* elpasolite Cs2LiYCl6 (space group Fm-3m), holes: r²SCAN + SOC Seebeck coefficient α for a doping density of 1e+18/cm³ at 600 K 793 uV/K, Seebeck coefficient α for a doping density of 1e+19/cm³ at 600 K 595 uV/K, Seebeck coefficient α for a doping density of 1e+20/cm³ at 600 K 396 uV/K, Seebeck coefficient α for a doping density of 1e+21/cm³ at 600 K 199 uV/K